DFT results

According to PBEsol, a V_P^0 center in Ni2UP2 (space group I4/mmm, #139) (25-atom simulation cell) has an average outward displacement of the defect's nearest neighbors of -0.102 Å and a max. displacement of host atoms of 0.108 Å. According to HSE06, the (0 1 0) face of VAgK2S4 (space group Fddd, #70) (film 9.6 angstroms in thickness) has an ionisation energy of 5.37 eV. According to PBEsol+D3(BJ), the (1 0 0) face of SnMgCs2Te4 (space group I-42m, #121) (film 4.5 angstroms in thickness) (remark: doubtful: it includes the strain energy of another functional's geometry) has a γ_surf of 0.38 J/m^2. According to optB86b-vdW, Al substituting for Zn (next to 4 Au, 4 Ir and 6 Zn) in Ir2AuZn3 (space group P4/mmm) (1 in 12) (remark: doubtful) has a near-Fermi-level density of states (DOS, window half-width ≈ 0.4 eV) of 0.288 states/eV per atom. According to r2SCAN, a S_O center (3-fold site) in β-silver aluminium oxide (1 out of 16) (remark: doubtful: two programs disagree under PBEsol) has a substitution energy E_sub of 2.70 eV. According to PBEsol, a V_Cd^0 center (next to 3 S and 1 Te) in Cd2Pb2S3Te (space group Pm, #6) (32-atom simulation cell) has a calculated largest energy gap near the Fermi level of 0.995 eV and a calculated occupied-unoccupied gap of 0.000 eV. At the MVS level, Sc substituting for V in MgVO3 (space group Cmcm) (1 in 8) shows a total spin moment per cell of 5.998 μB and a largest local spin magnetic moment μ_spin of 0.982 μB. According to MACE-MPA-0 (machine-learned potential), a neutral Al vacancy (next to 3 As and 1 P) in In2Al3PAs4 (space group R3m) (40-atom cell, from the pure elements) has an energy of formation of 3.21 eV. At the PBEsol level, a V_Sr^0 center in SrBa3 (space group Cmcm, #63) (Sr-rich limit, 32-atom supercell) shows an energy of formation of 1.05 eV. According to HSE06, the (10-11) face of nickel (space group R-3m, #166) (film 10.5 angstroms in thickness) (remark: doubtful) has a WF of 4.35 eV. In the lab, Ni (phase not stated) shows a work function of 5.15 eV (thermionic). According to r2SCAN, a Mg_i^0 center in Ni2MgAsO6 (space group R3, #146) (40-atom simulation cell) has a max. displacement of host atoms of 0.296 Å. At the r2SCAN level, a neutral Cu-on-Al antisite in PtNi2CuAl4 (space group Pmmm) (32-atom cell) shows a near-Fermi-level density of states (DOS, window half-width ≈ 0.4 eV) of 0.344 states/eV per atom.